{"formula": "bare TiN(100) surface", "case": "(1-ethyl-1,4-cyclohexadiene)(ethylbenzene)ruthenium adsorbed on a full inhibitor layer of trimethoxy(propyl)silane (bound by Si(nPr)(OMe)3 → SiC5H13O2* + CH3O*; 1.7 per nm²), 1.78 nm² cell", "xc": "optB88-vdW//r2SCAN+rVV10", "remark": "not checked against measurements; its electronic state is in doubt", "adsorption energy of the intact molecule, negative when bound [eV]": -0.89}
{"formula": "rearranged OH-bearing amorphous InGaZnO4 slab with 3.4 Br atoms per nm² in place of OH", "case": "removal of one surface atom as GaBr3(g), 1.16 nm² cell", "xc": "rev-vdW-DF2//r2SCAN+rVV10", "remark": "not checked against measurements; a rebuilt layer, which a real surface needn't reach; an upper bound; one patch of a glass that a learned potential made", "ΔE_rem (minimum over sites found, any ligands supplied by the surface) [eV]": 4.86}